First-principles data

1. Rb2Pb2O3 (I2_13): r²SCAN E_f -1.40 eV atom⁻¹
2. Ba2NiPtO6 (P2_1/m): r²SCAN bulk modulus B 82 GPa
3. HfTi2O6 (Pbcn): HSE magnetization M 0.00 μ_B/atom
4. Cr2Ti2O7 (P-1): r2SCAN+U modulus of rigidity (G) 102 GPa, Young's modulus (Y) 263 GPa
5. SrIr4Al2Si2 (P4/nmm): r²SCAN ρ 11.29 g cm⁻³, E_hull (compound itself excluded from the hull) 9 meV/atom, atomization energy per atom 6.19 eV atom⁻¹, electronic density of states at the Fermi level N(EF) 0.20 per eV per atom
6. Dy2O2I (P-3m1): r2SCAN+rVV10 V/N 19.6 Å³ per atom
7. Sr3SbBr3 (I4_132): r²SCAN E_f -2.02 eV atom⁻¹
8. Ti3WGe4Sb4 (P4mm), (001) slab, sites: 1: RPA, on RPBE's structures H adsorption energy (RPA) -0.23 eV, RPA adsorption energy of OH 0.02 eV, atomic hydrogen adsorption energy minus OH adsorption energy within the random-phase approximation (RPA) -0.26 eV
9. AgAu3Sc4O8 (R-3m): GGA-PBEsol modulus of rigidity (G) 44 GPa, Young's modulus (Y) 121 GPa
10. Na2LiGe3SeS5 (P-1): HSE computed band gap 2.85 eV
11. diopside (CaMgSi2O6) (C2/c), gap: HSE06, wavelength: 589, thickness: 500: r2SCAN+rVV10 with independent particles and HSE06's gap, at long wavelengths n(0) (IPA) 1.66, long-wavelength birefringence in the independent-particle approximation 0.030; vs lab value: refractive index 1.67 (diopside, at 589 nm, single value), size of the birefringence 0.03 (diopside, single crystal, at 589 nm, natural mineral, gamma minus alpha)
12. Mn2Co8Ir10B (R3m): r²SCAN ρ 15.59 g cm⁻³, E_hull (compound itself excluded from the hull) 101 meV/atom, atomization energy per atom 5.83 eV atom⁻¹, electronic density of states at the Fermi level N(EF) 0.59 per eV per atom
13. Rb2K2PdTe2Cl2 (Cmmm): r2SCAN+rVV10 E_f -1.50 eV atom⁻¹
14. Pd8Ge (I4/mmm), (301) slab: r²SCAN work function Φ 5.05 eV
15. HfTi4N4 (I4/m): r²SCAN V/N 10.9 Å³ per atom
16. AgNiVO4 (Pnma): r2SCAN+rVV10 V/N 11.4 Å³ per atom
17. SrCaGaPN4 (I-4): HSE V/N 12.9 Å³ per atom
18. RbSrCl3 (R-3): r2SCAN+rVV10 magnetization M 0.00 μ_B/atom
19. Zr13Hg6N8 (P-3m1): r²SCAN ρ 9.47 g cm⁻³, E_hull (compound itself excluded from the hull) 15 meV/atom, atomization energy per atom 5.53 eV atom⁻¹, electronic density of states at the Fermi level N(EF) 0.43 per eV per atom
20. LiVB3 (R-3m): r²SCAN ρ 3.18 g cm⁻³, atomization energy per atom 5.54 eV atom⁻¹, electronic density of states at the Fermi level N(EF) 0.277 per eV per atom
21. TlErZnS3 (R-3m): r2SCAN+rVV10 modulus of rigidity (G) 30 GPa, Young's modulus (Y) 77 GPa
22. Sc6Nb12C17 (P-31m): r²SCAN (remark: the magnetic order is undecided) largest atom-resolved magnetic moment 0.03 μ_B, net magnetization 0.02 T, abs(P(EF)) 4 %
23. Zr2SiAsSeS (P-4m2): DFT-LDA E_f -1.24 eV atom⁻¹
24. InPaO3 (R3m): r2SCAN+rVV10 E_f -2.87 eV atom⁻¹